{"formula": "AlMgLiH₆", "sg": "P6₃", "xc": "r²SCAN", "remark": "the crystal is unstable", "energy to give off H2 [eV per molecule]": -0.24}
{"formula": "Fe₂CaNaSi₄O₁₂", "sg": "P1", "xc": "derived from the RPA on the spins' coupling (on r2SCAN+U's orbitals)", "remark": "too small to rank the orders", "lead of the best antiparallel order over parallel spins by the RPA [meV per magnetic atom]": 1.1}
{"formula": "CaSrCl₂F₂", "sg": "P4/nmm", "xc": "r2SCAN+rVV10", "formation energy [eV/atom]": -3.6}
{"formula": "orthorhombic YFeO3", "sg": "Pnma", "xc": "UppASD on a fit to orders in HSE06", "Néel temperature that the spin dynamics takes [K]": 682, "frequency of the highest magnons at 300 K [THz]": 15.3, "width of the highest magnons' line at 300 K [THz]": 1.3}
{"formula": "BaZnF4", "sg": "Cmc21", "xc": "r²SCAN", "formation energy [eV/atom]": -3.4}
{"formula": "V₂TiO₄", "sg": "Fd-3m", "xc": "PBE0", "largest atomic moment [μB]": 2.15, "magnetisation [T]": 0.00, "lead of parallel spins over the best other order [meV per magnetic atom]": -233}
{"formula": "MgBaO₂", "sg": "P3₁21", "xc": "HSE06", "computed least direct gap [eV]": 4.82, "computed band gap with spin-orbit coupling [eV]": 4.70}
{"formula": "BaSnF₆ (barium hexafluorostannate)", "sg": "R-3m", "xc": "HSE06", "computed least direct gap [eV]": 7.61}